Task: estimate the SevenNet-0+D3(BJ) (machine-learned potential) result for monoclinic LaYTa$_{2}$O$_{8}$ (lanthanum yttrium tantalum oxide) (space group P2, monoclinic) (+2.4% biaxial strain in the (001) plane).
Answer: energy relative to the unstrained structure 9.116 meV per atom and average in-plane stress (tensile positive) 4.447 GPa

Q: What does EAM (force field) give for L12 Co$_{3}$Ta (space group Pm$\bar{3}$m, cubic) (+0.8% biaxial strain in the (111) plane)?
A: The energy relative to the unstrained structure is 1.971 meV per atom and the average in-plane stress (tensile positive) is 3.151 GPa.

Q: What does DFT-PBEsol give for Cs2RbAsF6 (space group Fm-3m) (+1.6% uniaxial strain along [110], other dimensions held)?
A: The energy relative to the unstrained structure is 0.739 meV per atom and the uniaxial stress (tension positive) is 0.690 GPa.

Task: estimate the DFT (r2SCAN) result for CaCrMnP2 (space group I-4m2) (-1.5% biaxial strain in the (100) plane) (remark: doubtful).
Answer: energy relative to the unstrained structure 2.990 meV per atom and average in-plane stress (tensile positive) -1.880 GPa

Task: estimate the rMS-RPBEl result for hexagonal AgCuAl$_{2}$O$_{4}$ (silver copper aluminum oxide) (space group P$\bar{6}$m2, hexagonal) (+1% biaxial strain in the (0001) plane, other dimensions held).
Answer: energy relative to the unstrained structure 2.029 meV per atom and average in-plane stress (tensile positive) 3.507 GPa

Q: What does rigid-ion Morse (force field) give for trigonal Mg$_{2}$TiO$_{4}$ (magnesium titanium oxide) (space group P$\bar{3}$m1, trigonal) (+1.5% shear strain between [1-100] and [0001])?
A: The energy relative to the unstrained structure is 0.383 meV per atom and the shear stress is 0.698 GPa.

Task: estimate the optB88-vdW result for monoclinic Sn$_{2}$HfS$_{5}$Se (space group Cm, monoclinic) (-4.5% uniaxial strain along [001]).
Answer: energy relative to the unstrained structure 6.599 meV per atom and uniaxial stress (tension positive) -2.162 GPa

Q: What does PET-MAD-S 1.6 (machine-learned potential) give for 9R-RuBaO$_{3}$ (space group R$\bar{3}$m, rhombohedral) (+1.6% uniaxial strain along [0001], other dimensions held)?
A: The energy relative to the unstrained structure is 2.300 meV per atom and the uniaxial stress (tension positive) is 3.290 GPa.

Q: What does PET-OMat-S (machine-learned potential) give for orthorhombic ordered InAs$_{0.25}$Sb$_{0.75}$ (space group Pmm2, orthorhombic) (+1% biaxial strain in the (001) plane)?
A: The energy relative to the unstrained structure is 1.057 meV per atom and the average in-plane stress (tensile positive) is 0.488 GPa.

Task: estimate the DFT-PBEsol result for zinc blende CdS (space group F$\bar{4}$3m, cubic) (+1.6% uniaxial strain along [111]).
Answer: energy relative to the unstrained structure 1.373 meV per atom and uniaxial stress (tension positive) 1.131 GPa

Q: What does DFT (r2SCAN) give for hexagonal CuF$_{3}$ (copper fluoride) (space group P6$_{3}$22, hexagonal) (-2% biaxial strain in the (10-10) plane)?
A: The energy relative to the unstrained structure is 4.262 meV per atom and the average in-plane stress (tensile positive) is -3.223 GPa.

Q: What does PET-MAD-S 1.6+D3(BJ) (machine-learned potential) give for half-Heusler NiYSb (-3.6% biaxial strain in the (001) plane)?
A: The energy relative to the unstrained structure is 41.64 meV per atom and the average in-plane stress (tensile positive) is -9.669 GPa.